DFT results

Calculations on a Br_O center in monoclinic HfO2 (charge +2, spin 1/2, on the O site with 3 Hf at a mean 2.08 Å, about C1 symmetry, nucleus: O with 3 Hf at 2.09 to 2.16 Å, 4.42 Å from the atom with the most spin) with HSE06 (remark: this charge is never the stable one) yield a smallest-magnitude principal value of the ¹⁷O hyperfine tensor of -0.45 MHz, an oxygen-17 hyperfine interaction tensor eigenvalue with the middle absolute value of -0.57 MHz, an oxygen-17 hyperfine interaction tensor eigenvalue farthest from zero of -13.1 MHz and a core spin-polarisation contribution to A_iso(¹⁷O) of 3.37 MHz.